First-principles data

Formula  Symmetry  System  Method  Remark  Result  experiment
BaLa₂Se₄  I4̄2d  -  DFT-HSE06  -  high-frequency dielectric constant 7.15; refractive index n 2.67; n_max − n_min 0.043; sub-gap reflectivity R 0.208; electronic polarisability 31.8 Å³ per formula unit  -
Ba2MgSnS5  Cmc21  -  r²SCAN+rVV10 and r²SCAN  -  elastic stiffness constant C11 93.3 GPa; elastic stiffness constant C12 29.6 GPa; elastic stiffness constant C13 29.8 GPa; elastic stiffness constant C22 47.3 GPa; elastic stiffness constant C23 32.0 GPa; elastic stiffness constant C33 69.8 GPa  -
Sr₄Se₃S  R3̄m  -  r²SCAN+rVV10  -  mean phonon frequency ⟨ω⟩ for Sr atoms 119 cm^-1; mean phonon frequency ⟨ω⟩ for Se atoms 125 cm^-1; mean phonon frequency ⟨ω⟩ for S atoms 193 cm^-1  -
Ca₄BiSbO  I4mm  -  r²SCAN+rVV10  -  root-mean-square displacement of calcium along the c axis at 298 K 0.109 Å; rms vibrational amplitude of calcium in a direction perpendicular to c at 298 K 0.097 Å; root-mean-square displacement of bismuth along the c axis at 298 K 0.085 Å; rms vibrational amplitude of bismuth in a direction perpendicular to c at 298 K 0.094 Å; root-mean-square displacement of antimony along the c axis at 298 K 0.089 Å; rms vibrational amplitude of antimony in a direction perpendicular to c at 298 K 0.092 Å  -
Ca4SbPO  I4mm  -  DFT-r2SCAN  -  mean atomic volume 23.9 Å^3/atom  -
In₃GaO₆  R3̄  electron transport  r²SCAN with spin–orbit coupling  -  maximum S²σ/τ at 300 K 1.9 ×10¹⁰ W/(m K² s); maximum S²σ/τ at 600 K 5.2 ×10¹⁰ W/(m K² s); maximum S²σ/τ at 900 K 9.4 ×10¹⁰ W/(m K² s)  -
AgSiBO4  I-4  -  DFT-HSE06  -  high-frequency dielectric constant 2.91; refractive index n 1.71; n_max − n_min 0.016; sub-gap reflectivity R 0.068; electronic polarisability 7.29 Å³ per formula unit  -
HfNF  P2₁/c  -  DFT-r2SCAN  -  atomization energy per atom with SOC 6.74 eV per atom  -
HgP₂  Pna2₁  electron transport  r²SCAN with spin–orbit coupling  -  Seebeck coefficient (1e+18 cm⁻³ doping, 900 K) -724 uV/K; Seebeck coefficient (1e+19 cm⁻³ doping, 900 K) -528 uV/K; Seebeck coefficient (1e+20 cm⁻³ doping, 900 K) -332 uV/K; Seebeck coefficient (1e+21 cm⁻³ doping, 900 K) -155 uV/K  -
barium ditelluride  I4/mcm  -  r²SCAN+rVV10  -  average on-site IFC (Ba) 61 N/m; average on-site IFC (Te) 74 N/m  -
MgAg2Zn  Fm-3m  -  DFT-r2SCAN  without LO-TO splitting  top zone-centre optical mode 242 cm^-1  -
CaCuSF  P4/nmm  -  DFT-r2SCAN  -  highest polar LO phonon frequency 453 cm^-1  -
DyPtSb  F4̄3m  -  DFT-r2SCAN  -  average electronic dielectric constant 17.94  -
alpha-cristobalite BeF2  P41212  -  DFT-r2SCAN  -  maximum phonon frequency 994 cm^-1; zone-center wavenumber νLO of the highest longitudinal mode 994 cm^-1; mean phonon frequency 464 cm^-1; Debye temperature from the first moment of the phonon density of states 890 K; largest gap in the phonon spectrum 67 cm^-1; ZPE 86.3 meV per atom  BeF2 (amorphous): Debye temperature 390 K (low-temperature limit)
ThAu₂Al₂  P4/nmm  -  PBEsol with spin–orbit coupling  -  a-axis resistivity at 300 K 22 μΩ-cm; c-axis resistivity at 300 K 56 μΩ-cm  -
GeB₄O₇  Pmn2₁  evaluated at temperature T = 600 K  DFT-r2SCAN  -  κph ∥ a 5.8 W m-1 K-1; lattice thermal conductivity along [010] 8.5 W m-1 K-1; lattice part of the thermal conductivity along c 7.6 W m-1 K-1  -
NaAlGe  P4/nmm  electrons  r²SCAN with spin–orbit coupling  The undoped crystal's own electrons and holes change the coefficient by 10 μV/K or more up to 10²⁰ per cm³ at 300 K, up to 10²⁰ at 600 K and up to 10²⁰ at 900 K, and the second set's often at heavier doping and lower temperature too. Those values, of which some even have their sign reversed, hang on the overlap, and on giving electrons and holes the same relaxation time. r2SCAN can close a real gap. HSE06 gives these bands no gap  maximum S²σ/τ at 300 K 6.6 ×10¹⁰ W/(m K² s); maximum S²σ/τ at 600 K 24 ×10¹⁰ W/(m K² s); maximum S²σ/τ at 900 K 45 ×10¹⁰ W/(m K² s)  -
CaSn2O5  P-1  -  DFT-r2SCAN  -  specific heat cv at 298 K 0.429 J/g·K  -
MnHfSnO₆  P4₂nm  -  r²SCAN+U and HSE06  signs depend on the cell's orientation  piezoelectric strain coefficient d15 0.4 pC/N; piezoelectric strain coefficient d31 0.4 pC/N; piezoelectric strain coefficient d33 -0.6 pC/N  -
Zr₃O₃N₂  Cm  -  DFT-r2SCAN  without LO-TO splitting  top zone-centre optical mode 794 cm^-1  -
molybdenum dinitride  P6₃/mmc  -  HSE06 with spin–orbit coupling  -  intrinsic thermopower at 900 K with a scattering rate proportional to the density of states 729 uV/K  -
BaSrMgP₂  Cmc2₁  -  r²SCAN with spin–orbit coupling  -  undoped electrical conductivity over relaxation time at 900 K 0.00076 ×10¹⁸ per Ω m s  -
cubic LaTiO3  Pm-3m  -  r²SCAN+U  -  magnetization M 0.19 Bohr magnetons per atom  LaTiO3 (phase not stated): saturation moment per atom 0.0014 μB (4.2 K, weak ferromagnet)
α-nickel molybdate  C2/m  -  r²SCAN+U  -  percent change in lattice parameter a per 1% change in volume 0.34; percent change in lattice parameter b per 1% change in volume 0.40; relative change in cell parameter c (%) for a relative volume change of 1% 0.19  -